{"compound": "silylation channel of the gas-phase W(CH3)6 + SiH4 reaction leading to W(SiH3)(CH3)5 + CH4", "method": "ωB97M-V//ωB97X-D3(BJ)", "remark": "not checked against measurements", "ΔH‡ (298 K, singlet path, vs. separated reactants) [kJ/mol]": 50.6}
{"compound": "gas-phase abstraction Rh(EtCp)(cod) + H → Rh(cyclo[C(CH2CH2)CHCHCHCH])(cod) + H2", "system": "cod: 1,5-cyclooctadiene", "method": "r2SCAN-D4//ωB97X-D3(BJ)", "remark": "the same calculation in ωB97M-V missed its lab check on activation energies", "doublet TS enthalpy relative to isolated reactants (T = 298 K) [kJ/mol]": 7.5}
{"compound": "protolytic elimination of HF from WF5I + HI to form WF4I2 in the gas phase", "method": "PW6B95-D3(BJ)//ωB97X-D3(BJ)", "remark": "the same calculation in ωB97M-V missed its lab check on activation energies; part of the path wasn't followed, so the barrier may be higher", "ΔH‡ (298 K, singlet path, vs. separated reactants) [kJ/mol]": 98.9}
{"compound": "protolytic elimination of HF from Ti(NH2)3F + NH3 to form Ti(NH2)4 in the gas phase", "method": "PW6B95-D3(BJ)//ωB97X-D3(BJ)", "remark": "the same calculation in ωB97M-V missed its lab check on activation energies; the saddle lies below the separated products", "ΔH‡ (298 K, singlet path, vs. separated reactants) [kJ/mol]": 73.3}
{"compound": "the gas-phase protolysis NbCl5 + CH3C(O)OH → Nb(CH3C(O)O)Cl4 + HCl", "method": "PBE0-D3(BJ)//ωB97X-D3(BJ)", "remark": "the same calculation in ωB97M-V missed its lab check on activation energies", "ΔH‡ (298 K, singlet path, vs. separated reactants) [kJ/mol]": 1.2}
{"compound": "the gas-phase protolysis In(CH3)I2 + HI → InI3 + CH4", "method": "PBE0-D3(BJ)//ωB97X-D3(BJ)", "remark": "the same calculation in ωB97M-V missed its lab check on activation energies", "ΔH‡ (298 K, singlet path, vs. separated reactants) [kJ/mol]": 34.3}
{"compound": "protolytic elimination of CH4 from InH2(CH3) + H2 to form InH3 in the gas phase", "method": "CCSD(T)//ωB97X-D3(BJ)", "remark": "the same calculation in ωB97M-V missed its lab check on activation energies; its basis overbinds saddles with such heavy atoms, so the barrier is probably too low", "ΔH‡ (298 K, singlet path, vs. separated reactants) [kJ/mol]": 144.7}
{"compound": "vapor-phase N2H4 addition to MoOCl3 producing Mo(NH2NH)(OH)Cl3", "method": "PW6B95-D3(BJ)//ωB97X-D3(BJ)", "remark": "not checked against measurements", "doublet TS enthalpy relative to isolated reactants (T = 298 K) [kJ/mol]": 38.0}
{"compound": "gas-phase abstraction Rh(EtCp)(CO)2 + H → Rh(cyclo[C(CH2CH2)CHCHCHCH])(CO)2 + H2", "method": "PBE0-D3(BJ)//ωB97X-D3(BJ)", "remark": "the same calculation in ωB97M-V missed its lab check on activation energies", "doublet TS enthalpy relative to isolated reactants (T = 298 K) [kJ/mol]": 28.4}
{"compound": "gas-phase protolysis MoH2Cp2 + (CH3)2NNH2 → MoH(CH3N(CH3)NH)Cp2 + H2", "method": "PW6B95-D3(BJ)//ωB97X-D3(BJ)", "remark": "the same calculation in ωB97M-V missed its lab check on activation energies", "ΔH‡ (298 K, singlet path, vs. separated reactants) [kJ/mol]": 254.8}
{"compound": "the gas-phase protolysis Ta((CH3)3CN)(N(CH3)2)3 + N2H4 → Ta((CH3)3CN)(N(CH3)2)2(NH2NH) + HN(CH3)2", "method": "ωB97M-V//ωB97X-D3(BJ)", "remark": "this method missed its lab check on activation energies", "ΔH‡ (298 K, singlet path, vs. separated reactants) [kJ/mol]": 3.5}
{"compound": "gas-phase protolysis WH2Cp2 + CH3C(O)OH → WH2(CH3C(O)O)Cp + CpH", "method": "ωB97M-V//ωB97X-D3(BJ)", "remark": "this method missed its lab check on activation energies", "ΔH‡ (298 K, singlet path, vs. separated reactants) [kJ/mol]": 145.9}
{"compound": "VOCl3 + SiH2I2 → VOCl2I + SiH2ClI (gas-phase ligand exchange)", "method": "PW6B95-D3(BJ)//ωB97X-D3(BJ)", "remark": "not checked against measurements", "ΔH‡ (298 K, singlet path, vs. separated reactants) [kJ/mol]": 82.5}
{"compound": "protolytic elimination of HCl from Zr(OH)3Cl + H2O to form Zr(OH)4 in the gas phase", "method": "ωB97M-V//ωB97X-D3(BJ)", "remark": "this method missed its lab check on activation energies; the saddle lies below the separated products", "ΔH‡ (298 K, singlet path, vs. separated reactants) [kJ/mol]": 19.8}
{"compound": "the gas-phase ligand exchange SiF2(CH2CH3)2 + Zn(C2H5)2 → SiF(CH2CH3)3 + Zn(C2H5)F", "method": "PBE0-D3(BJ)//ωB97X-D3(BJ)", "remark": "not checked against measurements", "ΔH‡ (298 K, singlet path, vs. separated reactants) [kJ/mol]": 105.9}
{"compound": "the gas-phase protolysis SiH(CH3)3 + CH3SH → Si(CH3)3(SCH3) + H2", "method": "r2SCAN-D4//ωB97X-D3(BJ)", "remark": "the same calculation in ωB97M-V missed its lab check on activation energies", "ΔH‡ (298 K, singlet path, vs. separated reactants) [kJ/mol]": 159.2}